We ran TPSS on TiGeSi (Imm2, no. 44) and found that its calculated band gap is 0.00 eV.